Ce-doped polar orthorhombic Hf<sub>0.5</sub>Zr<sub>0.5</sub>O<sub>2</sub> (Pca2₁) with Ce on 6.25% of cation sites, Hf<sub>15</sub>Zr<sub>15</sub>Ce<sub>2</sub>O<sub>64</sub> SQS (one configuration), (001) film strained biaxially by +2%, collective polarization reversal with role reversal of polar and spacer layers / PBEsol (remark: the same calculation in r2SCAN+rVV10 missed its lab check; real films switch at far lower fields) / ideal coercive field from the steepest point of the switching energy profile, forward: 22.2 MV/cm / E<sub>c</sub>,int from the path's maximum slope, backward direction: 24.5 MV/cm
Br⁻ production by DEA to gas-phase WClBr<sub>3</sub> with WClBr<sub>2</sub> as the neutral fragment / r2SCAN-D4//ωB97X-D3(BJ) (remark: not checked against measurements) / thermodynamic energy threshold E<sub>thr</sub> at 0 K: 0.14 eV
O in place of one Si atom in the top plane of the Si-terminated MnP-type RhSi(011) surface, axes b < a < c, O relaxes off the site / rev-vdW-DF2 / height h of O above the top atoms of the bare surface: -0.06 Å / distance of O from the ideal lattice position: 0.90 Å / O–Si NN distance: 1.70 Å / Bader charge of the oxygen atom: -1.21 e / largest host-lattice atomic displacement u<sub>max</sub>: 0.13 Å
gas-phase reaction SeH(iPr) → SeH2 + propene / transition-state theory on PBE0-D3(BJ) (remark: not checked against measurements) / log10 k<sub>uni</sub> (s⁻¹) in the high-pressure limit at 200 °C: -11.8 / log10 k<sub>uni</sub> (s⁻¹) in the high-pressure limit at 300 °C: -7.4 / log10 k<sub>uni</sub> (s⁻¹) in the high-pressure limit at 400 °C: -4.2